Computed values

ωB97M-V//ωB97X-D3(BJ) run on gas-phase dissociation BCl3(SMe2) → BCl3 + Me2S (remark: not checked against measurements) finished: bond dissociation energy at 0 K = 0.65 eV
GGA-PBEsol run on amorphous SiO2 with 4.1 OH/nm², band of the Si-C stretch of CH3 bonded to Si (mixed with the motion of the slab's own bonds; one mode per cell) at the reacting site after the step O-H* + SiMe3Cl → O-SiMe3* + HCl, 1.5 nm² cell (remark: not checked against measurements; one small patch, and a learned potential made the glass; the product may have lower forms; less sure, as it couples to atoms that were held) finished: infrared intensity I_⊥ (per cell, field perpendicular to the surface plane) = 13 km/mol
LAK on r2SCAN geometries run on Ga-Zn-O in the amorphous phase (Ga:Zn at. ratio 1:2), Zn atom (neighbours O at 1.90, 1.96 and 2.02 Å; nearest metal Zn at 2.79 Å; 1.71 Å from the defect) with the most spin in its sphere at an O vacancy (charge +1; the missing O was bonded to 4 Zn; nearest metals Zn at 1.7 Å, Zn at 2.1 Å, Zn at 2.1 Å, Zn at 2.6 Å and Zn at 3.2 Å) (remark: a learned potential made the glass; this form is never the stable one in HSE06) finished: s contribution to the local spin moment in the PAW sphere = 0.072 electrons, p contribution to the atom's net spin in its projector augmented-wave (PAW) sphere = 0.064 electrons, n_d↑ − n_d↓ in the atom's PAW sphere = 0.000 electrons
r2SCAN with spin–orbit coupling + Boltzmann transport with a constant relaxation time run on RuMo2B2 in Pnnm, no. 58, r2SCAN structure, axes c < a < b (remark: the same calculation in r2SCAN missed its lab check on Hall coefficients for a constant mean free path; the mean Hall coefficient's sign depends on the scattering that is assumed; so anisotropic that a polycrystal's value can lie far from the mean) finished: ordinary low-field Hall coefficient R_H for B ∥ a at 295 K (negative for electrons) = -2.48 ×10⁻¹⁰ m³/C, low-field Hall coefficient R_0 for H ∥ b at T = 295 K = 0.476 ×10⁻¹⁰ m³/C, low-field ordinary Hall coefficient R_H at 295 K for B ∥ c = 0.770 ×10⁻¹⁰ m³/C, ordinary R_H at 295 K (low-field limit, directional average, negative if electron-like) = -0.410 ×10⁻¹⁰ m³/C
transition-state theory on HSE06-D3(BJ)//r2SCAN+rVV10 run on (2×1)-reconstructed Si(001) slab with the remaining surface sites capped by Cl atoms, reaction SiH3CH3(g) → SiH3* + CH3* (dissociative adsorption) at the two atoms of one dimer (bare Si and bare Si), 2.36 nm² cell (remark: r2SCAN+rVV10 missed its lab check on barriers; a higher saddle may lie on the way) finished: log10 of the rate constant (s⁻¹) for reaction from the adsorbed state at 800 °C = 6.2, log10 of the rate constant (s⁻¹) for reaction from the adsorbed state at 1000 °C = 7.1
optB86b-vdW on r2SCAN geometries run on TiB2 in P6/mmm, Ni on B's site (remark: not checked against measurements; may not be converged with the cell's size) finished: E_sol(Ni), μ_Ni = E_bulk(Ni), μ_B = E_bulk(B) = 3.01 eV
r2SCAN+rVV10 run on β-Si3N4(0001) with surface densities of 6.0 nm⁻² for NH2 and 6.0 nm⁻² for NH, band of the Si-I stretch of I bonded to Si (mixed with the skeletal bend at SiH2 bonded to I and N; one mode per cell) at the reacting site after the step N-H* + SiH2I2 → N-SiH2I* + HI, 1.5 nm² cell (remark: the product may have lower forms; less sure, as it couples to atoms that were held) finished: contribution of the assigned motion to the band = 56 %
rev-vdW-DF2 run on Al(CH3)2 adsorbed on the Ni (111) facet (remark: this method missed its lab check; some starts fell apart, so it may be short-lived) finished: energy of formation from Al(s), CH4(g) and H2(g) = -0.20 eV
rev-vdW-DF2 run on elementary step MoO2Cl2* + * → MoO2Cl* + Cl* on Mo3Si(110) with Si termination (remark: this method missed its lab check; it probably has a faster way to split) finished: E_a from the adsorbed reactant = 0.30 eV, saddle-point energy with respect to the gaseous reactant = -2.67 eV
PBEsol on HSE06 geometries run on HfSiO4 in I4_1/amd, no. 141, point defect v_O, charge -3, spin 1/2, about Cs symmetry, nucleus: Hf with 6 O at 2.20 to 2.74 Å, 1 Si at 2.53 Å and 1 Hf at 3.06 Å, with the most spin (remark: the state is in doubt) finished: Voronoi spin population of the atom = 0.322 electrons
LDA on r2SCAN geometries run on PdCu3 in Pm-3m, no. 221, (111) antiphase boundary, with a shift of 1/2[1-10] (remark: the same calculation in r2SCAN missed its lab check) finished: fault energy per unit area = 25.7 mJ/m²
HSE06 (relaxed in HSE06) run on H at an interstitial site in amorphous Ga-Zn oxide (Ga:Zn = 1:5 at. ratio), 150-atom sample no. 1, Fermi level at the conduction band minimum, against ½H2 (remark: a learned potential made the glass; not checked against measurements; includes a lasting rearrangement of the glass) finished: E_form at the most stable site (OH beside 2 trapped e⁻, q = -1) = -0.16 eV